Task: estimate the DFT-r2SCAN result for Ba2Ag5CmS6 [C2/m].
Answer: average Bader volume of Ag 20.1 Å³, average Bader volume of Ba 26.1 Å³, average Bader volume of Cm 19.6 Å³ and average Bader volume of S 26.2 Å³

Task: estimate the DFT-r2SCAN result for trigonal V4Pt2CN [P-3m1, No. 164].
Answer: CIELAB lightness L* 85, a* value 0.00, CIELAB b* 6 and CIELAB chroma 6

Q: What does DFT-r2SCAN give for tetragonal CaYAgZn [P4mm, No. 99]?
A: The electric field gradient V_zz at Ag is -2.94 ×10²¹ V/m², the asymmetry parameter η of the Ag EFG tensor is 0.00, the electric field gradient V_zz at Zn is 0.73 ×10²¹ V/m², the asymmetry parameter η of the Zn EFG tensor is 0.00, the size of the Zn NMR quadrupolar coupling C_Q is 2.14 MHz and the maximum zinc nuclear quadrupole resonance (NQR) frequency is 0.643 MHz.

Q: What does DFT-r2SCAN give for cubic Sr3Co4Ga4 [I-43m, No. 217]?
A: The calculated E_g is 0.0 eV.